First-principles data

DD-RSH-CAM predicts that B on W's site in 2H-WS2 in P63/mmc has a r_min(B–S), charge state q = 0 of 1.89 Å, an off-centre displacement of the B atom at charge 0 of 0.89 Å, a r_min(B–S), charge state q = -1 of 1.89 Å, an off-centre displacement of the B atom at charge -1 of 0.88 Å, a r_min(B–S), charge state q = -2 of 1.89 Å and an off-centre displacement of the B atom at charge -2 of 0.83 Å.

HSE06 hybrid DFT predicts that a B dopant on a S site in hawleyite (cadmium monosulfide) has a r_min(B–S), charge state q = +3 of 1.82 Å, an off-centre displacement of the B atom at charge +3 of 3.08 Å, a r_min(B–S), charge state q = +1 of 1.83 Å, an off-centre displacement of the B atom at charge +1 of 2.91 Å, a r_min(B–Cd), charge state q = -1 of 2.24 Å and an off-centre displacement of the B atom at charge -1 of 0.08 Å.